Simulation summary

According to optB88-vdW//rev-vdW-DF2, the reaction CH3CHOH* → CH2CHOH* + H* on Rh(111) (remark: not checked against measurements) has a reaction energy (each species adsorbed separately) of -0.10 eV.
According to rev-vdW-DF2//r2SCAN+rVV10, the etch step (*Ge)SiF3 + H(g) → *Ge• + SiHF3(g) (H• breaking the last Si-Ge back bond, from the Si side; once the site has reacted with 2 F2) on Si0.5Ge0.5(100) (2×1) reconstruction with one F on each atom of the dimers (site with one Si atom initially bonded to three F (1.56, 1.59, 1.59 Å) and one Ge (2.36 Å), 1.22 nm² surface cell) (remark: not checked against measurements; its electronic state is in doubt; one random arrangement of the alloy) has a reaction energy (from the separated reactants to the adsorbed products, before desorption) of -2.36 eV and a desorption energy of the gaseous product of 0.46 eV.
According to rev-vdW-DF2, the reaction Ru(tmm)* + O* → Ru* + CH2C(CH2)CH2O* on Ru(10-15) (tmm: trimethylenemethane) (remark: this method puts whole depositions too far uphill) has a reaction energy (each species adsorbed separately) of 1.14 eV.
According to r2SCAN+rVV10, the reaction C6H6N* + H2O → aniline + OH* at a full inhibitor layer of aniline (bound by aniline → C6H6N* + ½ H2; 2.0 per nm²) on clean W(110) (1.48 nm² supercell) (remark: this method missed its lab check on layers' densities and losses) has a reaction energy (from the separated reactants to the adsorbed products) of -1.16 eV, a reaction energy (from the separated reactants to the separated products) of 1.71 eV and a desorption energy of the gaseous product of 2.87 eV.